Computed values

Task: estimate the r²SCAN on r²SCAN+rVV10 geometries result for a slab model of the tetragonal HfO₂ (110) surface (P42/nmc, free-standing, 8 cation layers) (hkl relative to a 3.6 Å × 3.6 Å × 5.2 Å cell, unpassivated) (remark: not checked against measurements).
Answer: E(parent bulk) − E(monoclinic P21/c bulk) 147.5 meV per cation

Q: What does r²SCAN+rVV10 give for the reaction Si-O + HCl → Si-Cl + H-O of one molecule with one Si-O bond in organosilicate glass (SiCOH) with one methyl group to each Si (modelled as Si22C22O33H66) (at one 1.65 Å bond picked for a low product, with the attacked Si bonded to 3 O and 1 C, and the leaving O to 2 Si at an angle of 128° to the bond) (remark: this method missed its lab check on reaction energies; the glass is a bond-switching model)?
A: The G(products) − G(reactants) at 25 °C with each gas at 1 bar is 0.23 eV, the G(products) − G(reactants) at 400 °C with each gas at 1 bar is 0.78 eV and the G(products) − G(reactants) at 900 °C with each gas at 1 bar is 1.46 eV.

Task: estimate the DFT (LDA) result for wurtzite AlN alloyed with Ti at 2.08% of the metal sites and C at 2.08% of the non-metal sites (zero pressure, one Al₄₇TiCN₄₇ SQS, single-domain state) (remark: not checked against measurements).
Answer: elastic stiffness constant C11 391 GPa, elastic stiffness constant C12 145 GPa, elastic stiffness constant C13 114 GPa, elastic stiffness constant C33 359 GPa and elastic stiffness constant C44 114 GPa

Q: What does DD-PBE0 on HSE06 geometries give for substitutional Cu on the Ti site in antiferrodistortive strontium titanate (charge -2, spin 1/2, about C1 symmetry, nucleus: Ti with 6 O at 1.86 to 2.06 Å, 3.84 Å from the atom with the most spin, mean of 2 alike) (remark: not checked against measurements; some of the distortion may be the host's own)?
A: The ⁴⁷Ti quadrupolar coupling constant is 7.38 MHz.

Task: estimate the RPBE//rev-vdW-DF2 result for the reaction RhCl2* → RhCl* + Cl* on Rh(211) precovered with 5.6 CO per nm² (1.07 nm² cell).
Answer: activation energy from the adsorbed reactant 0.52 eV, reverse activation barrier from the separately adsorbed products 0.38 eV and ΔE_a,app (covered − clean), with gas-phase reference states 1.31 eV

Task: estimate the DFT-r2SCAN result for H interstitial in amorphous In-Zn-O (In:Zn = 1:5) (charge -1, hydroxyl O bonded to Zn at 2.01, 2.03 and 2.10 Å, next O at 2.88 Å from H) (remark: a learned potential made the glass; this method's wavenumbers just missed their lab check).
Answer: harmonic ν(O-H) 3418 cm^-1, O–H bond length 0.977 Å and QTAIM charge of H 0.51 e

Q: What does DFT-r2SCAN give for Mn at the Σ7 (111) twist grain boundary in fcc Cu (one solute atom per 1.16 nm²) (remark: only its sign was checked against measurements)?
A: The Rice-Wang strengthening energy per solute atom (positive = strengthening, negative = embrittling), solute in its most stable site on either fracture surface is -0.06 eV and the work of separation with solute minus that without, per area (solute at the most stable site of either fracture surface) is -0.01 J/m².

Q: What does LAK on r²SCAN geometries give for an In atom (bonded to 5 O; 3.78 Å from the defect) at interstitial H (charge -1; as a hydroxyl; nearest metals In at 2.6 Å, In at 2.8 Å, In at 2.9 Å, Ga at 3.0 Å and In at 3.1 Å) in amorphous In-Ga-Zn oxide (In:Ga:Zn = 2:2:1) (remark: such values missed their lab check, which had only other elements; a learned potential made the glass; the structure isn't a minimum in HSE06; metals trap two of the electrons, and in HSE06 such forms are almost never as stable as charge +1; includes a lasting rearrangement of the glass)?
A: The ¹¹⁵In quadrupolar coupling constant C_Q is 149 MHz.